DFT results

Sr₂Zn₄Ga₃Sn(112) surface (P4̄m2), terminated by Ga over Zn by r2SCAN -> surface energy 0.79 J/m²